Computed values

Compound & Space group & Case & Method & Remark & Surface energy σ [J m-2] \\
\hline
MnCoRhSb(1 1 0) surface & F-43m & - & r²SCAN & - & 1.3 \\
Nb2Tc(1 1 6) surface & I4/mmm & - & r²SCAN & - & 2.9 \\
Ni5SiB2 & I4/mcm & (112) surface, no spin & r²SCAN & - & 2.1 \\
In10SnS14(1 0 -2) surface & Pm & - & r2SCAN+rVV10 & - & 0.5 \\
LaTiO2N & Pna21 & (010) surface & r²SCAN & - & 1.3 \\
V2Fe4BeSi(1 0 1) surface & P4/mmm & spin polarization neglected & PBEsol & - & 3.7 \\
Rb4MnCl6(11-23) surface & R-3c & - & r2SCAN+U+rVV10 & - & 0.3 \\
Fe5BeB2(1 1 0) surface & I4/mcm & - & r²SCAN & - & 2.9 \\
InSn3Sb(10-11) surface & R-3m & - & r2SCAN+rVV10 & - & 0.7 \\
LiSbF6(2-1-16) surface & R-3 & - & r2SCAN+rVV10 & - & 0.3 \\
LaPd5 & P6/mmm & (0001) surface & r²SCAN & - & 1.5 \\
MnAl2(0 5 1) surface & Immm & - & r²SCAN & - & 1.4 \\
SnNbO3F(0 1 0) surface & Pna2_1 & - & r²SCAN & - & 0.3 \\
AgScS2(1 0 0) surface & I4_1md & - & r²SCAN & - & 0.4 \\
beta-TaON(1 1 2) surface & - & - & r²SCAN & - & 1.7 \\
VRu3 & Pm-3m & (110) surface & r²SCAN & - & 2.7 \\
As2Se3(0 0 1) surface & C2/m & - & r2SCAN+D4 & - & 0.1 \\
Cu3HgS8 & R-3 & (11-20) surface & r2SCAN+rVV10 & - & 0.6 \\
Al2W3N6(0001) surface & P6_322 & - & r²SCAN & - & 2.6 \\
GaSbSe(1 0 -1) surface & Pm & - & r²SCAN & may be polar & 0.3 \\
MgScZrN3(0 1 0) surface & Imm2 & - & r²SCAN & - & 1.3 \\
YSiO2N(2 1 0) surface & Pnma & - & r²SCAN & - & 1.2 \\
MgFe2Ir4Al(1 0 0) surface & P4/mmm & - & r²SCAN & - & 2.4 \\
Ti3MoMn6Al2 & P3m1 & (01-11) surface & r²SCAN & - & 2.2 \\
LiVCoGe(1 1 1) surface & F-43m & - & r²SCAN & - & 1.1 \\
LiCd2InTe4(1 0 1) surface & I-42m & - & r²SCAN & - & 0.3 \\
Ni3Te4(0 0 1) surface & C2/m & spin polarization neglected & r2SCAN+rVV10 & - & 0.3 \\
VCr3Mn(5 1 1) surface & Cmmm & - & r²SCAN & - & 2.5 \\
Li2Sc3AsS4(10-17) surface & R-3m & - & r²SCAN & - & 0.6 \\
GaTi2TaO8(2 1 1) surface & P2/c & - & r²SCAN & - & 1.1 \\
Mn2FeS3(0 0 1) surface & I-4m2 & - & r²SCAN & may be polar & 0.8 \\
As4Te4ICl3(10-14) surface & R3m & - & r2SCAN+rVV10 & - & 0.3 \\